Computed values

Formula & Space group & Method & Crystallographic density D$_{x}$ [g/cm3] & Mean NN distance [Å] & a [Å] & c-axis lattice parameter [Å] & Average distance from Ba to its 6 nearest neighbors [Å] & Average distance from Pb to its 6 nearest neighbors [Å] \\
\hline
Ba2Pb4HfO8 & I4/mmm & HSE06 hybrid DFT & 8.289 & 2.375 & 7.349 & 10.46 & 2.635 & 2.633 \\